Computed values

Pd2 Sn3 (P6₃/mmc), silver-on-palladium substitution, site fraction 1/12
functional: DFT (r2SCAN)
lattice parameter a: 4.374 Å
cell length c: 13.12 Å
average distance from the dopant site to its 8 nearest neighbors: 2.859 Å
ΔV/V (per-atom volumes): 1.088 %

TaMo3Se6Te2 (P3m1), Bi substituting for Se (site 1 of 6), 1 in 18
functional: r2SCAN+rVV10
lattice parameter a: 3.415 Å
cell length c: 26.58 Å
average distance from the dopant site to its 3 nearest neighbors: 2.847 Å
ΔV/V (per-atom volumes): 0.831 %

Rh1 Ti2 (I4/mmm), iron-on-titanium substitution, site fraction 1/18
functional: DFT (r2SCAN)
lattice parameter a: 3.040 Å
cell length c: 9.795 Å
average distance from the dopant site to its 14 nearest neighbors: 2.880 Å
ΔV/V (per-atom volumes): -0.793 %

2H-SnS₂, tellurium-on-tin substitution, site fraction 1/9
functional: r2SCAN+rVV10
lattice parameter a: 3.675 Å
cell length c: 5.981 Å
average distance from the dopant site to its 6 nearest neighbors: 2.661 Å
ΔV/V (per-atom volumes): 1.047 %

Au3 Zn1 (R-3m)
functional: DFT (r2SCAN)
lattice parameter a: 2.944 Å
cell length c: 26.82 Å

C1 Ga1 La3 (C2/m)
functional: DFT (r2SCAN)
lattice parameter a: 15.67 Å
unit-cell parameter b: 3.809 Å
cell length c: 8.908 Å
mass per unit volume: 6.238 g/cc
avg. NN distance r_NN: 2.652 Å
β angle of the conventional unit cell: 93.61 °

In1 N1 (F-43m), phosphorus-on-indium substitution, site fraction 1/16
functional: DFT (r2SCAN)
lattice parameter a: 4.957 Å
average distance from the dopant site to its 4 nearest neighbors: 1.699 Å
ΔV/V (per-atom volumes): -2.518 %

Cu1 O7 P2 Zn1 (C2)
functional: DFT (r2SCAN)
lattice parameter a: 6.721 Å
unit-cell parameter b: 8.195 Å
cell length c: 4.539 Å

Al4 Co2 Cu1 Ni1 (Pmm2), manganese-on-cobalt substitution (site 2 of 2), site fraction 1/8
functional: DFT (r2SCAN)
lattice parameter a: 2.844 Å
unit-cell parameter b: 4.065 Å
cell length c: 8.173 Å
average distance from the dopant site to its 8 nearest neighbors: 2.450 Å
ΔV/V (per-atom volumes): 0.432 %

β-Bi₂Ti₄O₁₁, indium-on-titanium substitution (site 2 of 2), site fraction 1/8
functional: DFT (PBEsol)
lattice parameter a: 14.81 Å
unit-cell parameter b: 3.776 Å
cell length c: 10.03 Å
average distance from the dopant site to its 6 nearest neighbors: 2.142 Å
ΔV/V (per-atom volumes): 2.608 %

L21 MnCo₂Ge, tin-on-cobalt substitution, site fraction 1/16
functional: DFT (r2SCAN)
lattice parameter a: 5.795 Å
average distance from the dopant site to its 8 nearest neighbors: 2.693 Å
ΔV/V (per-atom volumes): 5.907 %

Sb2 Se1 Te2 (Pnma), arsenic-on-selenium substitution, site fraction 1/8
functional: DFT (PBEsol)
lattice parameter a: 9.130 Å
unit-cell parameter b: 6.023 Å
cell length c: 12.10 Å
average distance from the dopant site to its 2 nearest neighbors: 2.611 Å
ΔV/V (per-atom volumes): -0.060 %

NaAlPO4F (C2/c), Ge substituting for P, 1 in 4
functional: hybrid DFT (HSE06)
lattice parameter a: 6.510 Å
unit-cell parameter b: 8.377 Å
cell length c: 6.985 Å
average distance from the dopant site to its 4 nearest neighbors: 1.740 Å
ΔV/V (per-atom volumes): 3.290 %

Cd3Hg2Se4Te (P1), Cu substituting for Hg (next to 2 Se and 2 Te), 1 in 6
functional: DFT (r2SCAN)
lattice parameter a: 4.357 Å
unit-cell parameter b: 6.189 Å
cell length c: 11.58 Å
average distance from the dopant site to its 4 nearest neighbors: 2.489 Å
ΔV/V (per-atom volumes): -2.467 %

Pb5 Se2 Sn2 Te5 (Cm)
functional: DFT (r2SCAN)
lattice parameter a: 7.816 Å
unit-cell parameter b: 4.518 Å

Si1 Ti2 (I4/mcm), germanium-on-silicon substitution, site fraction 1/8
functional: DFT (r2SCAN)
lattice parameter a: 6.140 Å
cell length c: 4.938 Å
average distance from the dopant site to its 10 nearest neighbors: 2.622 Å
ΔV/V (per-atom volumes): 0.583 %

HfTi5C3 (C2/m)
functional: DFT (r2SCAN)
lattice parameter a: 9.700 Å
unit-cell parameter b: 7.075 Å
cell length c: 7.971 Å

S1 Sn1 Te1 (P2₁/c)
functional: r2SCAN+D3(BJ)
remark: doubtful: two programs disagree under rev-vdW-DF2
lattice parameter a: 7.414 Å

As2 Ga4 N1 Sb1 (I-42m)
functional: DFT (r2SCAN)
lattice parameter a: 5.519 Å
cell length c: 10.72 Å
mass per unit volume: 5.740 g/cc
avg. NN distance r_NN: 2.195 Å
minimum nearest-neighbour distance: 2.002 Å

Al2 Ga3 P3 Sb2 (Cm), sulfur-on-phosphorus substitution (site 2 of 2), site fraction 1/9
functional: DFT (r2SCAN)
lattice parameter a: 6.990 Å
unit-cell parameter b: 20.27 Å
cell length c: 4.114 Å
average distance from the dopant site to its 4 nearest neighbors: 2.482 Å
ΔV/V (per-atom volumes): 0.389 %

PtAg3 (I4/mmm), Au substituting for Ag (site 1 of 2), 1 in 24
functional: DFT (r2SCAN)
lattice parameter a: 4.075 Å
cell length c: 8.018 Å
average distance from the dopant site to its 12 nearest neighbors: 2.868 Å
ΔV/V (per-atom volumes): 0.055 %

Zn3S2Se (Pm), Cd substituting for Zn (site 4 of 6), 1 in 12
functional: DFT (r2SCAN)
lattice parameter a: 6.758 Å
unit-cell parameter b: 3.905 Å
cell length c: 9.567 Å
average distance from the dopant site to its 4 nearest neighbors: 2.512 Å
ΔV/V (per-atom volumes): 2.234 %

Ag1 Cl6 Co1 Rb2 (Fm-3m), gold-on-cobalt substitution, site fraction 1/4
functional: DFT (r2SCAN)
lattice parameter a: 10.04 Å
average distance from the dopant site to its 6 nearest neighbors: 2.493 Å
ΔV/V (per-atom volumes): 4.362 %

SnGe3 (R-3m), Al substituting for Sn, 1 in 8
functional: DFT (r2SCAN)
lattice parameter a: 4.146 Å
cell length c: 41.04 Å
average distance from the dopant site to its 4 nearest neighbors: 2.516 Å
ΔV/V (per-atom volumes): -1.488 %